DFT results

Compound	System	Functional	Remark	d_Ti-H [Å]	Lower end of the Ti–Ti bond-length range [Å]	Largest bonded Ti–Ti distance [Å]
bare (0001)-oriented titanium surface	surface Ti atom (bonded to H and 9 Ti; level with the adsorbate-free surface's top heavy atom; one of 2 alike) beside the adsorbed product of the step NH3 → NH2* + H* (NH3 dissociates at a bond to H), surface concentration Γ = 0.84 nm⁻²	r²SCAN+rVV10	the product may have lower forms	1.97	2.75	3.00